DFT results

Task: estimate the GGA-PBEsol result for the (100) Ca2Zr3O8 surface (C2/m) (5.2 Å film).
Answer: ionization energy 4.4 eV

Q: What does r²SCAN give for the (100) Ga3PAs2 surface (C2) (11.8 Å film)?
A: The ionization energy is 5.3 eV.

Task: estimate the HSE result for the (010) surface of Al2AsSb (Pmc21) (21.7 Å film).
Answer: ionization energy 5.2 eV

Task: estimate the HISS+SOC result for a freestanding sheet of AsSe2 (C2/m) (2 layers) (remark: doubtful).
Answer: ionization energy 5.4 eV

Q: What does GGA-PBEsol give for the (110) KVCl6 surface (F-43m) (10.2 Å film)?
A: The ionization energy is 7.2 eV.

Task: estimate the HSEsol result for the (010) SrScCuTe3 surface (P21/m) (10.5 Å film).
Answer: ionization energy 5.1 eV

Q: What does AM05 give for the (100) CdHg2Zn2Te5 surface (C2) (10.0 Å film)?
A: The ionization energy is 5.1 eV.

Q: What does r2SCAN+D3(BJ)+SOC give for a freestanding sheet of Bi2Sb2S3Te3 (Pm) (1 layer)?
A: The ionization energy is 5.4 eV.